DFT results

With PBE, we obtain for Ca$_{12}$BiP$_{2}$Sb$_{3}$O$_{3}$ in Fmm2, No. 42 (remark: doubtful: it includes the strain energy of another functional's geometry) a mixing energy relative to Ca$_{4}$BiSbO and Ca$_{4}$PSbO in the I4mm structure of 5.618 meV per atom.